Simulation summary

PbCuF$_6$ in P-1, #2 by r2SCAN+rVV10 => computed bandgap energy 0.67 eV
Sr$_6$La$_2$Al$_5$Ta$_3$O$_{24}$ in R-3m, #166 by HSE06 hybrid DFT => computed bandgap energy 5.09 eV
CaAcZn$_2$ in Fm-3m, #225 by r2SCAN meta-GGA => computed bandgap energy 0.00 eV
RuSe$_2$ in Pnnm, #58 by r2SCAN meta-GGA => computed bandgap energy 0.82 eV [measured: RuSe2 (Pa-3): band gap = 0.9 eV]